At the TASK level, hexagonal GeO2 shows a calculated largest energy gap near the Fermi level of 5.477 eV and a calculated energy separation between the highest filled and lowest empty states of 5.477 eV. As measured, it has a band gap of 6.6 eV (hexagonal, quartz type).
At the DFT-r2SCAN level, an AlMnSi(100) slab in P4/nmm (9.5 Å thick film) (remark: doubtful) shows an E_vac − E_F of 4.78 eV.
According to DFT-HSE06, Bi-site P (3-fold site) in laitakarite (Bi4Se3) (1/16 substitution) (remark: doubtful: it includes the strain energy of another functional's geometry) has an energy of substitution of 0.39 eV.
At the optB86b-vdW level, Cu2Ca2PAs in P-6m2 shows an average DOS within approximately ±0.2 eV of the Fermi level of 0.151 states/eV per atom.
At the HISS level, AgSrP in P63/mmc shows a calculated E_gap of 1.24 eV.
At the DD-PBE0 level, the neutral Hg vacancy in HgBaNaSb in F-43m (calculated in a cell of 32 atoms) shows a calculated largest energy gap near the Fermi level of 1.032 eV and a calculated energy separation between the highest filled and lowest empty states of 1.032 eV.
According to r2SCAN+D3(BJ), a RuV2(0001) slab in P-3m1 (13.3 Å thick film) has an E_vac − E_F of 3.95 eV.
According to DFT-r2SCAN, BeHg3S4 in P-43m has a highest zone-center phonon frequency of the computed cell of 464.4 cm-1, a Poisson's ratio (Hill) of 0.348, a longitudinal sound velocity v_l (polycrystalline) of 3.769 km s⁻¹, an aggregate shear-wave velocity V_S of 1.819 km s⁻¹ and a Debye characteristic temperature from elastic data of 215.6 K.
At the r2SCAN+SOC level, Ga-site Sn in GaRu4Ti5 in P4/mmm (1/4 substitution) shows an average DOS within approximately ±0.4 eV of the Fermi level of 0.606 states/eV per atom.
According to DFT-r2SCAN, a neutral P interstitial in In7N2PAs4 in Imm2 (28-atom cell) has a net μ_spin per cell of 0.966 μB and a max. atomic spin moment m_s of 0.143 μB.
At the r2SCAN+D3(BJ) level, Zr substituting for Nb (site 3 of 3) in 4H-NbSe2 in P-6m2 (1 in 12) shows a unit cell dimension a of 3.480 Å, a lattice constant c of 25.35 Å, a mean dopant-site bond length (CN = 6) of 2.678 Å and a relative change in volume per atom of 1.186 %.
At the SevenNet-0+D3(BJ) (machine-learned potential) level, neutral Ag on the Bi site in ZrBi3Ag3S8 in R-3m (30-atom simulation cell, with respect to the elemental phases) (remark: doubtful) shows a formation enthalpy of 1.35 eV.
According to DFT-r2SCAN, a NbScSi(100) slab in I4/mmm (7.7 Å thick film) has an E_vac − E_F of 3.60 eV.
At the optB88-vdW level, As-site Sb (site 1 of 2) in Hf2As in P31m (1/9 substitution) (remark: doubtful: it includes the strain energy of another functional's geometry) shows an energy of substitution of 1.66 eV.
According to DFT-r2SCAN, HgGe2S2 in R-3m has a volume per atom of 24.2 Å³/atom.
According to HISS, a Ru2VNb(110) slab in P4/mmm (6.2 Å thick film) has an average DOS within approximately ±0.2 eV of the Fermi level of 0.520 states/eV per atom.
According to DFT (LDA), a sheet of SrPbZn2O2S2 in P3m1 (1 layer) (remark: doubtful) has an ionisation energy of 7.11 eV.
At the DFT-r2SCAN level, GaCdSbTe in R3m shows a calculated largest energy gap near the Fermi level of 0.244 eV and a calculated energy separation between the highest filled and lowest empty states of 0.244 eV.
According to DFT-PBEsol, a CdPb4S5(100) slab in Immm (6.1 Å thick film) has a γ_surf of 0.65 J m⁻².
At the DFT-PBEsol level, a L21 AlCo2Ti(110) slab (4.1 Å thick film) shows a γ_surf of 2.34 J m⁻².
At the DFT-r2SCAN level, O-site S (site 1 of 2) in hexagonal TiBaO3 (1/18 substitution) shows an energy of substitution of 3.60 eV.
According to DFT-HSE06, a CaBSi(11-20) slab in P-6m2 (8.8 Å thick film) (remark: doubtful) has an E_vac − E_F of 3.48 eV.
According to DFT-PBEsol, Li3Hg2In3SeS7 in P1 has a directional harmonic mean hole mass ⟨1/m_h*⟩⁻¹ of 0.460 mₑ, a shear modulus (VRH average) of 15.45 GPa, a Hill Young's modulus E_H of 41.36 GPa, a highest zone-center phonon frequency of the computed cell of 378.7 cm-1, a mixing enthalpy with respect to P-4 Li3Hg2In3Se8 and P-4 Li3Hg2In3S8 of 4.164 meV/atom and a Poisson's ratio (Hill) of 0.339.
At the SevenNet-0+D3(BJ) (machine-learned potential) level, LaFI2 in P63/mmc shows a lowest ω_opt(Γ) (< 0 if imaginary) of 13.51 cm-1.